{"compound": "bare alpha-Al₂O₃ (0001)", "system": "surface Al atom (bonded to 3 O, and to O of the adsorbate; 0.5 Å above the adsorbate-free surface's top heavy atom) beside reacted EtCOOH (split into C3H5O2 (on Al) and H (on O)), coverage 0.73 per nm²", "method": "PBEsol ΔSCF on r2SCAN+rVV10 geometries", "remark": "its calibration, in a metal, may not carry over; other products may be lower", "aluminum 2p3/2 ionisation energy referred to the adsorbate-free surface's vacuum level after calibration against a single measured line [eV]": 78.64}